Computed values

formula & space group & method & result \\
\hline
TiAl2 & I4_1/amd & the RPA on formation and cohesion (on PBEsol's orbitals) & RPA cohesive energy 4.02 eV/atom \\
c-BAs & - & the RPA on formation and cohesion (on PBEsol's orbitals) & RPA cohesive energy 4.32 eV/atom \\
ScAlGe & Cmcm & the RPA on formation and cohesion (on PBEsol's orbitals) & RPA cohesive energy 4.12 eV/atom; formation energy in the random phase approximation -0.62 eV/atom \\
Li3Ga2H8(BH4) & C2 & the RPA on formation and cohesion (on PBEsol's orbitals) & RPA cohesive energy 2.59 eV/atom; formation energy in the random phase approximation -0.18 eV/atom \\